1. palladium phosphide PdP₂ (#15), -1.6% [001] uniaxial strain: MGGAC calculated energy gap 0.74 eV [lab value: unstrained PdP2 (C2/c): band gap = 0.65 eV]
2. lead cadmium tin selenide Pb₂CdSnSe₄ (#160), +0.8% [0001] uniaxial strain: HSE06 cell volume per atom 27.3 Å³/atom
3. potassium sodium niobium oxide KNaNb₂O₆ (#6): HSE06 calculated energy gap 3.36 eV
4. cadmium mercury zinc sulfide Cd₂Hg₂ZnS₅ (#160), biaxially strained by -1.5% in the (0001) plane: PET-OMAD-S (machine-learned potential) (remark: without LO-TO splitting) top zone-centre optical mode 328 cm⁻¹